Simulation summary

a-InGaZnO4, O atom (neighbours Zn at 2.09 Å (which has 5 O), Ga at 2.11 Å (5 O), In at 2.14 Å (5 O), In at 2.18 Å (5 O)), defect-free, quenched sample 2, 1 eV broadening, energy scale calibrated to ZnO's measured peak / r2SCAN with half a core hole (remark: such values missed their lab check; a learned potential made the glass) / O K-edge absorption threshold (taken at a cross-section of 0.25 Mb) 531.59 eV / centre of gravity of the oxygen K-edge X-ray absorption spectrum over 528–548 eV 538.61 eV / E_peak (O K-edge XAS, peak 1 of 5) 533.3 eV / O K-edge absorption peak energy (2nd of 5 peaks) 534.8 eV / O K-edge XANES peak position (peak 3 of 5) 536.9 eV / energy of the 4th of 5 peaks in the oxygen K-edge X-ray absorption spectrum 540.2 eV